Crystal, Case, Theory, Remark, Stable charge with the Fermi level at the VBM of Al0.25Ga0.75N [e], Stable charge with the Fermi level at the CBM of Al0.25Ga0.75N [e]
"N vacancy near the SiO2/Al0.25Ga0.75N interface, polar faces of Al0.25Ga0.75N", "d = 5.8 Å from interface 2 into Al0.25Ga0.75N, (000-1) N-face of Al0.25Ga0.75N abutting SiO2, NN: 2 Al + 2 Ga", HISS, one site in one model; shallow levels aren't counted; includes a wider rearrangement of the stack, 3, -1
"dangling bond on a Ga atom bonded to three N, with O added, near the interface of Al2O3 on Al0.25Ga0.75N(0001)", "depth 0.8 Å in the Al0.25Ga0.75N, Ga-polar (0001) face against Al2O3, interface 1", r²SCAN, one site in one model; shallow levels aren't counted; a lower structure may be missing; the passivant also bonds to other atoms, 1, -1